Calculated properties

PbYGe in Pm
functional: r2SCAN+SOC
energy of mixing ΔE_mix (reference states: YGe2 and YPb2, both in space group Cmcm): 77.38 meV atom⁻¹